First-principles data

At the r²SCAN level, In in I4/mmm shows a lattice constant a of 3.232 Å and a lattice constant c of 5.033 Å. Measurements on it find a = 3.253 Å (tetragonal).
According to transition-state theory on r2SCAN+rVV10, the reaction HfCp(NMe2)3 → C11H22HfN3* + H* (by C-H scission; HfCp(NMe2)3 = (cyclopentadienyl)tris(dimethylamido)hafnium) at a full inhibitor layer of CF3COOH (bound by CF3COOH → C2OF3* + O* + ½ H2; 3.4 per nm²) on bare W(110) surface (1.48 nm² surface unit cell, gas-phase pressure of 10 Pa) (remark: not checked against measurements; a product has no bond to the surface, and might desorb; with estimated vibrations) has a log10 of the reverse rate constant in s⁻¹ (250 °C) of 7.4.
According to r²SCAN, fluorine-doped P6₃mc ZnO with 1.39% substitution on the oxygen sublattice (5.9×10²⁰ dopant atoms/cm³) (periodically repeated neutral dopants, lattice constants fixed at the undoped r2SCAN values, no SOC) (remark: the same calculation in HSE06 missed its lab check) has a calculated change in the band gap on doping (between the host-like band edges) of -0.027 eV.
At the optB88-vdW//r2SCAN+rVV10 level, isopropoxodimethylaluminium adsorbed on bare Cu(111) surface (cell footprint 0.88 nm²) (remark: not checked against measurements) shows a molecular adsorption energy (negative if bound) of -1.29 eV.